[PET-MAD-S 1.6 (machine-learned potential)] TaNbO₅ (Pm), +1% biaxial strain in the (001) plane: V/N = 14.0 A^3/atom
[r2SCAN] Zn₃Se₂Te (P-3m1), on the lattice of Sn3Se2Te: density of states within about 0.2 eV of the Fermi energy = 0.325 states/eV per atom
[PW91] In₃GaP₄ (Pmmm): density of states within about 0.2 eV of the Fermi energy = 0.358 states/eV per atom
[rev-vdW-DF2] SnPbSeTe, two-dimensional (2D) nanosheet (remark: doubtful): E_vac − E_VBM = 3.93 eV
[PBE] NiAs-type BiRh: calculated band gap = 0.00 eV [experiment: band gap 0 eV (B8_1, a metal, no gap)]
[rigid-ion Morse (force field)] anatase TiO₂ (I4₁/amd), +1% uniaxial strain along [001]: min. optical phonon freq. at Γ (imag. as negative) = 255.1 cm^-1
[rigid-ion Morse (force field)] Sr2ZrTiO6 (I4/m), +0.75% biaxial strain in the (001) plane: V/N = 13.2 A^3/atom
[LDA] SnSi₃ (P3m1) (remark: without LO-TO splitting): ω_max(Γ) = 468 cm^-1